Computed values

Within PET-MAD-S 1.6 (machine-learned potential), Zr3C2 (space group P-3m1) (-0.75% (11-20) biaxial strain) is found to have a lowest optical phonon at the zone centre (negative if imaginary) of 120.1 cm⁻¹. Within PBEsol, Ga2AlSb3 (space group P63mc) is found to have a volume of 29 Å³ per atom. Mg2Cd2ZnSe5 (space group I-4m2) was studied in r2SCAN+rVV10 (remark: doubtful: it includes the strain energy of another functional's geometry), where its formation energy equals -1.0 eV per atom. K2AcSbTe4 (space group P2/m) was studied in PBEsol (remark: doubtful), where its hole mass (harmonic mean over directions) equals 0.615 m_e. Within HSE06, Cu2CoHfSe4 (space group I-42m) is found to have a magnetic moment of 0.0 μB per atom. LiCa2SbO (space group P4/mmm) was studied in PBEsol, where its lowest optical phonon at the zone centre (negative if imaginary) equals 116.2 cm⁻¹, its mean lattice thermal conductivity at 300 K equals 3.734 W/(m K), its lattice thermal conductivity across the c axis at 300 K equals 4.099 W/(m K), its lattice thermal conductivity along the c axis at 300 K equals 3.006 W/(m K) and its mean lattice thermal conductivity at 300 K with a single isotope of each element equals 3.766 W/(m K). LaCu2InO4 (space group P-3m1) (-1.5% (0001) biaxial strain) was studied in HSE06, where its theoretical band gap equals 1.7 eV. AlB5N6 (space group R3) was studied in GAM, where its theoretical band gap equals 5.8 eV. Pt2GaSi (space group P4/mmm) was studied in PET-OMat-S (machine-learned potential) (remark: without LO-TO splitting), where its highest zone-center phonon equals 288 cm⁻¹. β-Ga2O3 (space group C2/m) (+3% biaxial strain in the (010) plane) was studied in DD-r2SCANH, where its theoretical band gap equals 5.0 eV. In experiments on unstrained Ga2O3 (C2/m), the band gap is 4.9 eV (direct). LaAu2ZnSi2 (space group P-3m1) was studied in SevenNet-0 (machine-learned potential), where its elastic constant C11 equals 137.1 GPa, its elastic constant C12 equals 119.2 GPa, its elastic constant C13 equals 83.23 GPa, its elastic constant C33 equals 116.4 GPa and its elastic constant C44 equals -3.70 GPa. ordered PbS0.25Se0.5Te0.25 (space group Cmmm) was studied in PBEsol (remark: without LO-TO splitting), where its highest zone-center phonon equals 167 cm⁻¹. Within PBEsol, K3In2GaO6 (space group C2/m) (remark: without LO-TO splitting) is found to have a highest zone-center phonon of 495 cm⁻¹. Sr2SbBr (space group I4_1/amd) was studied in optB88-vdW, where its hole mass (harmonic mean over directions) equals 0.411 m_e, its shear modulus (Hill average) equals 18.21 GPa, its Young's modulus (Hill average) equals 44.96 GPa, its elastic constant C11 equals 77.78 GPa, its elastic constant C12 equals 11.07 GPa and its elastic constant C13 equals 10.26 GPa. Ti2AlCu (space group P4/mmm) (in the Ti2AlAg lattice) was studied in HSE12, where its magnetic moment equals 0.5 μB per atom. ordered Cd0.5Hg0.5Se0.5Te0.5 (space group Pm) (uniaxial strain ∥ [001]: -0.8%) was studied in sX-LDA, where its theoretical smallest direct gap equals 0.301 eV.